First-principles data

NbPd$_2$Al (P4/mmm), under an applied pressure of 6 GPa by r2SCAN → lowest optical phonon frequency at Γ (imaginary shown as negative) 122.1 cm⁻¹
Ti$_3$W$_2$Zn (Cmmm) by MACE-MPA-0 (machine-learned potential) → lowest optical phonon frequency at Γ (imaginary shown as negative) 84.84 cm⁻¹
Ti$_3$NbN$_4$ (Pmm2) by SevenNet-0 (machine-learned potential) → lowest optical phonon frequency at Γ (imaginary shown as negative) 149.7 cm⁻¹
Hf$_3$S$_3$Se$_2$Te (P3m1), (0001)-plane biaxial strain: +2.25% by rVV10 → lowest optical phonon frequency at Γ (imaginary shown as negative) 17.93 cm⁻¹
B$_5$P$_3$Sb$_2$ (R3m), (0001)-plane biaxial strain: +2% by r2SCAN → lowest optical phonon frequency at Γ (imaginary shown as negative) 83.93 cm⁻¹
PdSn$_2$ (Fm$\bar{3}$m) by PBEsol → lowest optical phonon frequency at Γ (imaginary shown as negative) 130.2 cm⁻¹
kotulskite (PdTe), uniaxially strained by +2.4% along [1$\bar{1}$00] by r2SCAN → lowest optical phonon frequency at Γ (imaginary shown as negative) 60.24 cm⁻¹
MgPtPdSn (F$\bar{4}$3m) by SevenNet-l3i5 (machine-learned potential) → lowest optical phonon frequency at Γ (imaginary shown as negative) 78.29 cm⁻¹
2H-WSe2 (P63/mmc), +2.25% biaxial strain in the (0001) plane by r2SCAN+D3(BJ) → lowest optical phonon frequency at Γ (imaginary shown as negative) 21.77 cm⁻¹
CrSi2-type TaGe$_2$, under an applied pressure of 10 GPa by HSE12s → lowest optical phonon frequency at Γ (imaginary shown as negative) 73.76 cm⁻¹
YHBrI (P6$_3$mc), uniaxially strained by +2% along [0001] by rVV10 → lowest optical phonon frequency at Γ (imaginary shown as negative) 14.85 cm⁻¹
ordered Sr$_{2.5}$Ca$_{0.5}$Ag$_2$Hg (C2/m), cell parameters taken from Sr$_5$CaAg$_4$Zn$_2$ by r2SCAN → lowest optical phonon frequency at Γ (imaginary shown as negative) 30.80 cm⁻¹
PbSn$_2$ZnS$_4$ (Cm), +3% (100) biaxial strain, out-of-plane dimension fixed by r2SCAN → lowest optical phonon frequency at Γ (imaginary shown as negative) 40.09 cm⁻¹, average high-frequency dielectric constant 8.016, mean long-wavelength refractive index 2.831
Ta2MoWC2 (P3m1) by PBEsol → lowest optical phonon frequency at Γ (imaginary shown as negative) 73.70 cm⁻¹, phonon resistivity ρ$_{ph}$ perpendicular to c at T = 300 K 15.46 μΩ·cm, phonon-limited electrical resistivity ρ$_c$ at 300 K 13.67 μΩ·cm, total EPC strength λ 0.380, mean free path l$_e$ of conduction electrons at 300 K 8.038 nm
NaInSe$_2$ (P$\bar{3}$m1) by PBEsol → lowest optical phonon frequency at Γ (imaginary shown as negative) 99.46 cm⁻¹, lattice thermal conductivity at 300 K, averaged over x, y and z 1.941 W/m·K, 300 K lattice thermal conductivity (LTC) transverse to the c axis 2.305 W/m·K, κ$_L$,c(300 K) 1.212 W/m·K, isotopically pure lattice thermal conductivity κ$_{pure}$ at 300 K, averaged over x, y and z 1.950 W/m·K
TiPt$_5$P (P4/mmm) by r2SCAN → lowest optical phonon frequency at Γ (imaginary shown as negative) 69.18 cm⁻¹